Simulation summary

* monoclinic MoVS$_4$ (Cm, #8), sheet, 1 layer: MACE-MPA-0 (machine-learned potential) (remark: doubtful: it includes the strain energy of another functional's geometry) E$_{form}$ -0.9 eV/atom